Calculated properties

We ran HSE06 on interstitial F (Fᵢ) in rhombohedral LaAlO₃ in #167 and found that its nearest-neighbor F-Al distance (charge state +1) is 1.93 Å and its nearest-neighbor F-Al distance (charge state -1) is 2.05 Å.